First-principles data

crystal; method; remark; ΔG_rxn (200 °C, each gas at 1 bar) [eV]
the reaction 3 Mo(PF3)6(g) + 2 SiHCl3(g) → Mo3Si(s) + SiCl4(g) + 18 PF3(g) + 2 HCl(g); r2SCAN+rVV10//rev-vdW-DF2; this method missed its lab check, putting depositions too far uphill; -0.57